With r2SCAN meta-GGA, we obtain for AsNbO₄ [Pna2₁, no. 33] a magnetic moment of 0.00 μB per atom.

Calculations on potassium metaarsenate [R3̄, no. 148] with r2SCAN meta-GGA yield a computed band gap Eg of 4.29 eV.